{"compound": "HfZrO4", "space_group": "Pc", "system": "La on Zr's site next to W on Hf's site, polar orthorhombic phase, Hf and Zr in alternate (001) planes, charge -3, spin 1, about C1 symmetry, nucleus: W with 6 O at 2.07 to 2.29 Å and 1 Zr at 2.85 Å, part of the defect and with the most spin", "method": "DD-PBE0 on HSE06 geometries", "remark": "transition-metal guests' couplings missed their lab check; the orbital term is left out, and may be large; the isotropic part lacks core polarization", "b(¹⁸³W) (hyperfine tensor with A∥ = a + 2b) [MHz]": -3.77}
{"compound": "monoclinic HfO2", "system": "defect pair of barium at the hafnium position and tungsten at the hafnium position, charge +1, spin 1/2, about C1 symmetry, nucleus: W with 7 O at 1.79 to 2.25 Å, part of the defect, 4.68 Å from the atom with the most spin", "method": "PBEsol on HSE06 geometries", "remark": "transition-metal guests' couplings missed their lab check; a lower, rearranged state exists; the isotropic part lacks core polarization", "b(¹⁸³W) (hyperfine tensor with A∥ = a + 2b) [MHz]": 0.03}